First-principles data

With PBEsol+U, we obtain for AgMgPt4 (space group F-43m) a calculated band gap of 0.00 eV.

With r2SCANh, we obtain for ordered Hg0.5Zn0.5Se0.5Te0.5 (space group Cc) a calculated band gap of 0.91 eV.

Calculations on C12H4I4Se2S4 (space group P-1) with r2SCANh yield a calculated band gap of 0.25 eV.

With HSE, we obtain for O5TaW (space group C2/c) (cell parameters taken from VWO5) a calculated band gap of 0.00 eV.